Simulation summary

formula, space group, system, theory, remark, typical Cl–Cl nearest-neighbor distance [Å], typical separation of Cl from its nearest Mo neighbour [Å], typical Mo–Mo nearest-neighbor distance [Å]
Mo, "Im-3m, no. 229", "randomly distributed substitutional Cl on Mo sites, N_defects/N_sites = 12.0/100", PBEsol, many defects may have changed form on relaxing, 2.87, 2.39, 2.64